Computed values

Within r2SCAN meta-GGA, a Ga atom (neighbours O at 1.80, 1.87, 1.87 and 1.89 Å; nearest metal Ga at 3.11 Å; 4.17 Å from the defect) at an O vacancy (charge +1; the missing O was bonded to 2 In, 1 Ga and 1 Zn; nearest metals In at 1.9 Å, Zn at 2.2 Å, In at 2.4 Å, Ga at 2.6 Å and Ga at 3.7 Å) in amorphous In-Ga-Zn oxide (In:Ga:Zn = 2:3:1) (remark: a learned potential made the glass; it may ionize in a larger cell; this form is never the stable one in HSE06) is found to have a s-orbital spin population in the atom's PAW sphere of 0.005 electrons, an atomic p spin population (PAW sphere) of 0.003 electrons and a net spin of d character in the atom's projector augmented-wave sphere of 0.001 electrons.
The etch step *CoCl + *Cl → CoCl2(g) (the Co is an adatom, and takes Cl from the terrace) on Co(0001) with 1.2 Cl per nm² on its terrace (0.84 nm² cell) was studied in r²SCAN+rVV10 (remark: not checked against measurements), where its ΔE to the adsorbed final state, prior to desorption equals 0.10 eV.
Within r2SCAN meta-GGA, the 12 O atoms (those within 4 Å of the defect) at an O vacancy (charge 0; the missing O was bonded to 2 In, 1 Ga and 1 Zn; nearest metals Ga at 1.4 Å, In at 2.0 Å, Zn at 2.5 Å, In at 2.7 Å and Zn at 3.2 Å) in a-InGaZnO₄ (remark: not checked against measurements; a learned potential made the glass) is found to have a mean initial-state O 1s core-level shift (CLS) in binding energy vs. the same atoms without the defect of -0.07 eV.
the isolated neutral Be–W diatomic system (lowest state found, E(AB) − E(A) − E(B)) was studied in scalar-relativistic LDA (remark: not checked against measurements), where its E_int at R = 0.15 Å equals 8733.9 eV, its E_int at R = 0.2 Å equals 4812.6 eV, its E_int at R = 0.25 Å equals 2919.3 eV, its E_int at R = 0.3 Å equals 1903.1 eV, its E_int at R = 0.35 Å equals 1295.8 eV and its E_int at R = 0.4 Å equals 905.0 eV.
Within rev-vdW-DF2, adsorbed Mo(CO) on Si-terminated Mo₅Si₃(110) is found to have a shortest Mo–Si bond length between adsorbate and surface of 2.37 Å, a shortest Mo(adsorbate)–Mo(surface) bond length of 2.89 Å, a shortest C–Mo bond length between adsorbate and surface of 2.09 Å, an adsorbate Mo–C bond length of 2.25 Å, an adsorbate Mo–O bond length of 2.08 Å and an adsorbate C–O bond length of 1.29 Å.
SiMe3Cl adsorbed on chlorinated monoclinic HfO2(-111), with 2.3 terminal Cl and 6.9 bridging Cl per nm² (0.76 intact molecules per nm²) was studied in r²SCAN+rVV10, where its nearest nonbonded approach of adsorbate Cl to surface Cl equals 3.45 Å and its largest change in d(Si–Cl) from the free to the adsorbed molecule equals 0.012 Å.
CH₃C(CH₃)O adsorbed on the Rh (111) facet was studied in rev-vdW-DF2, where its shortest C–Rh bond length between adsorbate and surface equals 2.11 Å, its shortest O–Rh bond length between adsorbate and surface equals 2.15 Å, its intra-adsorbate C–C bond length equals 1.52 Å and its adsorbate C–O bond length equals 1.40 Å.
An O atom (neighbours Ga at 1.86 Å (which has 4 O), Zn at 1.97 Å (4 O), In at 2.04 Å (5 O); 3.13 Å from the defect) at an O vacancy (charge 0; the missing O was bonded to 1 In and 2 Ga; nearest metals Ga at 1.5 Å, Ga at 1.6 Å, In at 2.3 Å, Zn at 3.1 Å and Ga at 3.4 Å) in amorphous 1:1:2 indium-gallium-zinc oxide (1 eV broadening applied, energy calibrant: measured ZnO peak) was studied in LAK with a full core hole on r²SCAN geometries (remark: not checked against measurements; a learned potential made the glass), where its O K-edge XANES peak height (absolute cross section, peak 1 of 2) equals 1.02 Mb and its oxygen K-edge photoabsorption cross section at peak 2 of 2 equals 0.47 Mb.
the Sc-Rh-In compound Sc₅Rh₂In₄ (Pbam) (at the r2SCAN equilibrium geometry, lattice constants ordered c < a < b) was studied in PBEsol + Boltzmann transport with a constant mean free path (remark: the same calculation in r2SCAN missed its lab check; a component's sign depends on the scattering that is assumed; so anisotropic that a polycrystal's value can lie far from the mean), where its ordinary Hall coefficient for B ∥ a and ωcτ ≪ 1 at 295 K (RH < 0 for electrons) equals -0.801 ×10⁻¹⁰ m³/C, its 295 K ordinary Hall coeff. (low field, B along b, − for electrons, + for holes) equals 1.10 ×10⁻¹⁰ m³/C, its initial slope dρ_H/dB of the ordinary Hall resistivity at 295 K for B ∥ c (negative if electron-like) equals -5.68 ×10⁻¹⁰ m³/C and its ordinary ⟨RH⟩ (295 K, B → 0, orientation average) equals -1.79 ×10⁻¹⁰ m³/C.
S substituting for Al at the Σ9 (221)[11̄0] symmetric tilt grain boundary in CsCl-type RuAl (1 solute atom per 0.80 nm²) was studied in r2SCAN meta-GGA (remark: not checked against measurements), where its Rice-Wang strengthening energy per solute atom (positive = strengthening, negative = embrittling), solute in its most stable site on either fracture surface equals -1.52 eV, its Δ(2γ_int), solute at its most stable site on either fracture surface equals -0.30 J m⁻² and its surface binding energy of the solute with respect to a substitutional site in bulk RuAl, most stable site on either fracture surface, negative for binding equals -2.32 eV.
an adlayer of CN on Mo/N-terminated β-Mo2N(001) (1.08 nm² cell) was studied in rev-vdW-DF2 (remark: not checked against measurements; the surface itself rearranges), where its average formation energy per adsorbate at a coverage of 10.2 nm⁻², relative to gas-phase CH₄, NH₃ and H₂ equals 2.36 eV, its average formation energy per adsorbate at a coverage of 11.1 nm⁻², relative to gas-phase CH₄, NH₃ and H₂ equals 2.52 eV and its average formation energy per adsorbate at a coverage of 13.0 nm⁻², relative to gas-phase CH₄, NH₃ and H₂ equals 2.78 eV.
Within r²SCAN-D4//ωB97X-D3(BJ), dissociative electron ionisation of an isolated RhH₂Cl molecule giving neutral RhH₂, Cl⁺ and 2 outgoing electrons (remark: not checked against measurements; a species has a lower, rearranged form) is found to have a 0 K thermochemical threshold energy of 16.31 eV.
Within transition-state theory on rev-vdW-DF2//r²SCAN+rVV10, the etch step (*N)3Si(NH2) + HF(g) + NH3(g) → (*N)2SiF(NH2) + *NH + NH3(g) (HF breaking the Si-N back bond, with NH3 as the proton's relay) on amorphous Si3N4 with 4.3 NH2 and 4.3 NH per nm² (at the Si that starts bonded to N at 1.72, N at 1.75, N at 1.77 and N at 1.77 Å, whose 1.77 Å bond breaks, 1.16 nm² cell) (remark: r2SCAN+rVV10 missed its lab check on barriers; its edge-sharing tetrahedra may be unusually reactive; one patch of a glass that a learned potential made; one site of one small amorphous model; the surface is metastable, as it has a lower form) is found to have a log₁₀ of the surface reaction rate constant k (s⁻¹) from the adsorbed state at 25 °C of -20.6, a log₁₀ of the surface reaction rate constant k (s⁻¹) from the adsorbed state at 250 °C of -7.0 and a log₁₀ of the surface reaction rate constant k (s⁻¹) from the adsorbed state at 600 °C of 0.2.
The reaction O-H* + AlMe3 → O-AlMe2* + CH4 (AlMe3 = trimethylaluminium) at a full inhibitor layer of (dimethylamino)trimethylsilane (bound by SiMe3(NMe2) + H* → SiC3H9* + C2H7N; 2.8 per nm²) on amorphous SiO2 with 4.1 OH per nm² (1.45 nm² cell) was studied in rev-vdW-DF2//r²SCAN+rVV10 (remark: not checked against measurements; one patch of a glass that a learned potential made; the slab has a lower form), where its apparent activation energy relative to the separated reactants equals 0.71 eV, its ΔE‡ (from the adsorbed state) equals 1.18 eV, its shift of the transition-state energy by the inhibitor, inhibited less uninhibited surface, each at its best site equals 1.50 eV, its reaction energy before product desorption, relative to the separated reactants equals -1.33 eV and its reaction energy including product desorption, relative to the separated reactants equals -1.48 eV.
Within ωB97M-V//ωB97X-D3(BJ), the gas-phase dissociation InCpMe⁻ (rearranged) → InMe + Cp⁻ (remark: not checked against measurements) is found to have a D(0 K) of 1.18 eV.
Within HSE06 on r²SCAN+rVV10 geometries, zinc blende GaN with Ca on 8.33% of the cation sites and Ge on 8.33% of the cation sites (stress-free, one quasi-random Ga40Ca4Ge4N48 cell) (remark: not checked against measurements) is found to have a valence band offset relative to the wurtzite phase (anion-aligned) of 0.13 eV and a ΔEc relative to wurtzite (anion-aligned) of -0.08 eV.